First-principles data

compound & case & functional & remark & result \\
\hline
polar orthorhombic (Pca21) HfO$_2$ with N on 3.12% of the anion sites and compensating vacancies on 1.56% of the O sites & Hf$_{32}$O$_{61}$N$_2$ supercell of a (001) film at -2% biaxial strain, uniform switching path through Pbcm with oxygen crossing the cation planes & r²SCAN+rVV10 & - & saddle-point volume per cation site 32.24 Å³; computed VBM–CBM gap (at the transition state) 3.37 eV \\
planar-constrained hexagonal h-GaN with 16.7% of the cations replaced by Zn and 16.7% by Zr & ε$_{xx}$ = ε$_{yy}$ = +2% referred to the wurtzite phase's (0001) plane, one SQS realization, Ga$_{32}$Zn$_8$Zr$_8$N$_{48}$ & r2SCAN & not checked against measurements & lattice parameter a 3.339 Å; unit-cell parameter c 4.873 Å \\
GaN (P63mc) with P on 1.39% of the N sites (6.1×10²⁰ cm⁻³) & periodic array of neutral dopants, at the undoped r2SCAN lattice, no spin-orbit coupling & TASK on r²SCAN geometries & not checked against measurements; other states lie between the host-like edges & computed energy gap between the highest occupied and lowest unoccupied bands of the doped cell on the k-point mesh 2.874 eV \\
amorphous In-Ga-Zn-O (In:Ga:Zn = 2:1:3) & O atom (of a hydroxyl; neighbours Zn at 2.06 Å (which has 4 O), In at 2.17 Å (5 O), In at 2.50 Å (6 O); H at 0.985 Å; 0.98 Å from the defect) at two interstitial H from a split H2 (charge 0; as one H on metal and a hydroxyl; the metals nearest to either H are Zn at 1.7 Å, Zn at 1.8 Å, Zn at 2.2 Å, In at 2.6 Å and In at 2.8 Å) & LAK on r²SCAN geometries & such values missed their lab check; a learned potential made the glass & ¹⁷O quadrupole coupling constant (C_Q) -5.06 MHz; asymmetry parameter of the nuclear quadrupole interaction 0.37 \\
Si (silicon) & zinc–arsenic complex (Zn$_{\mathrm{Si}}$–As$_{\mathrm{Si}}$), overall spin moment 1 μB when the defect charge is 0, 0 μB when it is -1 & HSE06 & - & acceptor level (0/-) above E$_v$ 0.32 eV; acceptor level (0/-) below E$_c$ 0.82 eV \\
Ga-site vacancy close to the SiO$_2$/GaN(1-100) interface & in GaN, 4.3 Å from interface 2, bonded to 4 N atoms & HSE06 & one site in one model; one charge is only metastable; the defect moves or rebonds away from this site; not converged with the cell's size; this method missed its lab check & ε(+4/+3) − E$_{VBM}$, GaN -0.04 eV; conduction band minimum of GaN minus the (+4/+3) charge transition level 3.25 eV; +4/+3 trap level above the valence band edge of amorphous SiO$_2$ 1.23 eV; depth of the (+4/+3) defect level below the conduction band edge of amorphous SiO$_2$ 6.24 eV \\
rhombohedral perovskite lanthanum aluminum oxide & palladium diffusing interstitially, path: the lowest for long-range travel, charge +2 & HSE06 & rough, as the host's stress is far from linear; depends on the cell's size; not checked against measurements & migration volume ΔV$_m$ = ∂E$_m$/∂P 4.4 Å³; dE_m/dε for in-plane biaxial strain, (001) plane (ε > 0 in tension) -209 meV/%; lowest (signed) strain coefficient of the migration energy among orientations, under uniaxial tension along [100] -214 meV/%; max. dE_m/dε over orientations (uniaxial stress ∥ [100], tensile ε > 0) 38 meV/% \\
In dangling bond (back-bonded to two P and one O) near the Al$_2$O$_3$/In-terminated InP(001) interface & 0.5 Å into the InP from interface 1, the upper cation-terminated (001) face of InP against Al2O3, total charge 0, reaction: In• + HCl → In-Cl + H & HISS & one path at one site in one model; the released atom ends up bonded, not free; a higher saddle may be missing; not checked against measurements & transition-state energy, E$_{TS}$, with the bare neutral dangling bond and HCl in the gas phase as the energy zero 0.74 eV \\